Calculated properties

Q: What does PET-MAD-S 1.6 (machine-learned potential) give for GeSi2 (C2/m) (+3% biaxial strain in the (001) plane)?
A: The V/N is 21.8 Å3/atom.

Task: estimate the rev-vdW-DF2 result for Zn4SSe3 (Pmm2).
Answer: V/N 20.8 Å3/atom

Task: estimate the revTPSS result for delta-Ni5Ga3.
Answer: calculated energy band gap 0.00 eV

Task: estimate the PBE result for Nd2Co3B2C4 (Cmmm, no. 65).
Answer: formation energy per atom -0.08 eV per atom

Task: estimate the HSE06 result for PbHgI4 (R-3m, no. 166).
Answer: calculated energy band gap 1.93 eV

Q: What does GFN1-xTB (tight binding) give for ZrSSe (P3m1, no. 156) (uniaxial [11-20] strain of +2.4%) (remark: doubtful: it relaxed to a cell whose proportions differ from the given one's by over 8%)?
A: The V/N is 23.2 Å3/atom.

Task: estimate the LDA result for Sr2CaRu3O9 (Cmmm, no. 65).
Answer: cell parameter a 5.441 Å, lattice parameter b 16.30 Å, c-axis length 3.885 Å, ρ 6.388 g cm⁻³ and ⟨dNN⟩ 2.071 Å

Task: estimate the HSEsol result for SbFeO3 (R3c, no. 161).
Answer: net magnetization 0.00 Bohr magnetons per atom

Q: What does PET-OMat-S (machine-learned potential) give for AsP2 (C2/m, no. 12) (remark: doubtful: it includes the strain energy of another functional's geometry)?
A: The formation energy per atom is 0.18 eV per atom.

Q: What does PBE+D3(BJ) give for AsGaSe2Te (R3m, no. 160) (in the SbGaSe2Te lattice)?
A: The ⟨dNN⟩ is 2.727 Å and the average As-site bond length (6 nearest neighbors) is 2.768 Å.

Q: What does PBE+D3(BJ) give for Cu2ZnSnO4 (P4mm, no. 99) (pressure: 3 GPa)?
A: The calculated energy band gap is 0.00 eV.

Task: estimate the PBEsol result for In2BSbAs2 (Imm2, no. 44) (remark: doubtful: the gap is so narrow that the bands may be crossed or inverted).
Answer: calculated energy band gap 0.04 eV

Task: estimate the PET-MAD-S 1.6 (machine-learned potential) result for ordered Sn0.2Si0.8C (Imm2, no. 44).
Answer: formation energy per atom -0.06 eV per atom

Task: estimate the PBE result for a two-dimensional structure of Cd2AsBr (+2.4% in-plane uniaxial strain perpendicular to the shortest lattice vector).
Answer: ⟨dNN⟩ 2.660 Å, thickness d from the bottommost to the topmost atom 3.908 Å and distance from Br to its farthest first-shell neighbor 2.959 Å

Task: estimate the MACE-MPA-0+D3(BJ) (machine-learned potential) result for In2GaAl3N6 (P31m, no. 157) (uniaxial [0001] strain of -2.4%).
Answer: energy difference ΔE with respect to the unstrained lattice 6.968 meV per atom and uniaxial tensile stress (negative in compression) -7.461 GPa

Q: What does PBEsol give for Hf3Nb5N8 (Fmm2) (-3% biaxial strain in the (001) plane)?
A: The cell parameter a is 5.832 Å, the lattice parameter b is 10.65 Å, the c-axis length is 10.63 Å, the ρ is 11.19 g cm⁻³, the ⟨dNN⟩ is 2.161 Å and the min. N–1NN distance is 2.151 Å.